Calculated properties

rhombohedral NaHf3Pt3CuSn2Sb2 (#160), temperature: 300
functional: Boltzmann equation in PET-MAD, on a structure that the potential relaxed and DFT didn't
MLIP-BTE ⟨κ_lat⟩ at 300 K: 4.36 W/(m K)
BTE-calculated κ_latt in the direction of easiest heat flow at 300 K (ML interatomic potential): 5.54 W/(m K)
κL along the lowest-κ direction at 300 K (MLIP, BTE): 2.00 W/(m K)
anisotropy factor κ_lat(max)/κ_lat(min) at T = 300 K from the BTE with MLIP force constants: 2.77
average lattice thermal conductivity without isotope scattering at 300 K from the Boltzmann transport equation with a machine-learned interatomic potential: 4.39 W/(m K)
MLIP-BTE average phonon linewidth normalized by frequency at 300 K: 0.91 %